HfTiSnSiO8 (I-4m2), at 16 GPa; r2SCAN; mean atomic volume: 11 A^3/atom
Sn2STe (No. 129), at 3 GPa; LDA (remark: doubtful); density of electronic states g(E) within roughly 0.2 eV on either side of the Fermi level: 0.084 states/eV per atom
Zr3Ge3N8 (No. 146); MACE-MPA-0 (machine-learned potential); B_0: 113 GPa
Sn2Si3Ge5 (No. 119); GFN1-xTB (tight binding); softest optical mode frequency at q = 0 (negative if unstable): 23.87 1/cm
tin molybdenum sulfide (SnMoS4) (No. 10); rev-vdW-DF2; mean atomic volume: 21 A^3/atom
tantalum niobium sulfide (TaNbS8) (No. 89); r2SCAN (remark: doubtful: it includes the strain energy of another functional's geometry); E_form: -0.6 eV atom⁻¹
Cd4Pd3AuPb4 intermetallic (No. 21); SevenNet-0 (machine-learned potential); E_form: -0.2 eV atom⁻¹
K3InCl6 (Fm-3m); LAK (remark: doubtful); m_h* (harmonic average over directions): 2.158 m₀